According to PBEsol ΔSCF on r2SCAN+rVV10 geometries, a surface Zr atom (bonded to 7 O, and to N of the adsorbate; 1.1 Å below the adsorbate-free surface's top heavy atom) beside the adsorbed product of the step O-H* + O-Hf(C5H5)(NMe2)2* → (O)2Hf(C5H5)(NMe2)* + HNMe2 (earlier: HfCp(NMe2)3 binds at O-H and loses NMe2 as HNMe2) on surface-hydroxylated m-ZrO2(-111) (4.5 OH_br/nm²) (at a coverage of 0.75/nm²) (remark: its lab check passed, but had no case like this; its calibration, in a metal, may not carry over; the product may have lower forms; less sure for a transition metal in a compound) has a Zr 3d5/2 BE (vs. E_vac of the adsorbate-free surface, one-point calibration to experiment) of 186.01 eV.

According to PBEsol ΔSCF on r2SCAN+rVV10 geometries, a Zr atom (bonded to 4 I, and to 3 O of the surface) of intact adsorbed ZrI4 on hydroxylated α-Al2O3(0001), with 15.3 bridging OH per nm² (coverage 0.73 per nm²) (remark: its lab check passed, but had no case like this; its calibration, in a metal, may not carry over; less sure for a transition metal in a compound) has a Zr 3d5/2 BE (vs. E_vac of the adsorbate-free surface, one-point calibration to experiment) of 185.74 eV.

According to HSE06 ΔSCF on r2SCAN+rVV10 geometries, a Zr atom (bonded to 4 Cl, and to O of the surface) of intact adsorbed ZrCl4 on α-cristobalite SiO2(101) with OSiMe3 and OH coverages of 2.4 and 2.4 nm⁻² (at a coverage of 0.61/nm²) (remark: its lab check passed, but had no case like this; one of several forms of this termination; its calibration, in a metal, may not carry over; less sure for a transition metal in a compound) has a Zr 3d5/2 BE (vs. E_vac of the adsorbate-free surface, one-point calibration to experiment) of 187.89 eV.

According to r2SCAN ΔSCF on r2SCAN+rVV10 geometries, a Zr atom (bonded to 4 O) of gaseous tetraethoxozirconium (Zr(OEt)4) (isolated gas-phase molecule) (remark: its lab check passed, but lacked some of these elements; its calibration, in a metal, may not carry over; less sure for a transition metal in a compound) has a Zr 3d5/2 CEBE (vs. vacuum, calibrated to one measured line) of 186.72 eV.

At the PBEsol ΔSCF on r2SCAN+rVV10 geometries level, a Zr atom (bonded to 4 N, and to N of the surface) of intact adsorbed Zr(NMe2)4 on bare TiN(100) (coverage 0.86 per nm²) (remark: its lab check passed, but had no case like this; its calibration, in a metal, may not carry over; less sure for a transition metal in a compound) shows a binding energy of the Zr 3d5/2 photoemission line (zero at the Fermi level, calibrated using one measured line) of 180.24 eV.

According to r2SCAN ΔSCF on r2SCAN+rVV10 geometries, a Zr atom (in Cl3Zr; bonded to 3 Cl, and to 4 N of the surface) of the adsorbed product of the step N-H* + ZrCl4 → N-ZrCl3* + HCl on (0001) face of beta-Si3N4 bearing 6.0 NH2 and 6.0 NH species per square nanometre (at a coverage of 0.67/nm²) (remark: its lab check passed, but had no case like this; its calibration, in a metal, may not carry over; the product may have lower forms; less sure, as electrons probably drifted into a level that the hole pulls down; less sure for a transition metal in a compound) has a Zr 3d5/2 BE (vs. E_vac of the adsorbate-free surface, one-point calibration to experiment) of 185.41 eV.

At the PBEsol ΔSCF on r2SCAN+rVV10 geometries level, a Zr atom (bonded to 4 N, and to 2 O of the surface) of intact adsorbed Zr(NMe2)4 on O-covered Mo(110) (0.50 ML, threefold sites, 2×1) (at a coverage of 0.89/nm²) (remark: its lab check passed, but had no case like this; partly dissociated, with a bond stretched by over 18%; its calibration, in a metal, may not carry over; less sure for a transition metal in a compound) shows a binding energy of the Zr 3d5/2 photoemission line (zero at the Fermi level, calibrated using one measured line) of 180.50 eV.

According to HSE06 ΔSCF on r2SCAN+rVV10 geometries, a Zr atom (bonded to 4 Cl and H) of intact adsorbed ZrCl4 on (2×1)-reconstructed Si(100) surface with each dimer atom capped by one H (at a coverage of 0.85/nm²) (remark: its lab check passed, but had no case like this; its calibration, in a metal, may not carry over; less sure, as electrons probably drifted into a level that the hole pulls down; less sure for a transition metal in a compound) has a Zr 3d5/2 BE (vs. E_vac of the adsorbate-free surface, one-point calibration to experiment) of 187.48 eV.

According to HSE06 ΔSCF on r2SCAN+rVV10 geometries, a Zr atom (in C6H17N2OZr; bonded to 2 N and O, and to 2 O of the surface) of the adsorbed product of the step O-Zr(NEtMe)3* + H2O → O-Zr(NEtMe)2(OH)* + HNEtMe (earlier: Zr(NEtMe)4 binds at O-H and loses NEtMe as HNEtMe) on InGaZnO4 (amorphous, 6.9 surface OH per nm²) (at a coverage of 0.86/nm²) (remark: its lab check passed, but had no case like this; one small patch, and a learned potential made the glass; the surface is metastable, as it has a lower form; its calibration, in a metal, may not carry over; the product may have lower forms; less sure for a transition metal in a compound) has a Zr 3d5/2 BE (vs. E_vac of the adsorbate-free surface, one-point calibration to experiment) of 185.83 eV.

At the RPBE ΔSCF on r2SCAN+rVV10 geometries level, a Zr atom (bonded to 4 Br, and to 3 Cu of the surface) of intact adsorbed ZrBr4 on uncovered (111) face of copper (at a coverage of 1.14/nm²) (remark: its lab check passed, but had no case like this; its calibration, in a metal, may not carry over; less sure for a transition metal in a compound) shows a binding energy of the Zr 3d5/2 photoemission line (zero at the Fermi level, calibrated using one measured line) of 180.29 eV.

At the PBEsol ΔSCF on r2SCAN+rVV10 geometries level, a surface Zr atom (bonded to 6 N; 2.3 Å below the surface's top heavy atom; one of 13 alike) of bare ZrN(100) (remark: its lab check passed, but had no case like this; its calibration, in a metal, may not carry over) shows a binding energy of the Zr 3d5/2 photoemission line (zero at the Fermi level, calibrated using one measured line) of 179.48 eV.

According to r2SCAN ΔSCF on r2SCAN+rVV10 geometries, a Zr atom (in C8H23N4Zr; bonded to H and 4 N, and to 2 W of the surface) of reacted Zr(NMe2)4 (split into C8H23N4Zr (on W) and H (on W)) on uncovered (110) face of tungsten (at a coverage of 0.88/nm²) (remark: its lab check passed, but had no case like this; its calibration, in a metal, may not carry over; other products may be lower; less sure for a transition metal in a compound) has a binding energy of the Zr 3d5/2 photoemission line (zero at the Fermi level, calibrated using one measured line) of 180.06 eV.

At the RPBE ΔSCF on r2SCAN+rVV10 geometries level, a Zr atom (bonded to 4 N, and to Al of the surface) of intact adsorbed Zr(NMe2)4 on clean RuAl(110) surface (at a coverage of 1.00/nm²) (remark: its lab check passed, but had no case like this; its calibration, in a metal, may not carry over; less sure for a transition metal in a compound) shows a binding energy of the Zr 3d5/2 photoemission line (zero at the Fermi level, calibrated using one measured line) of 179.91 eV.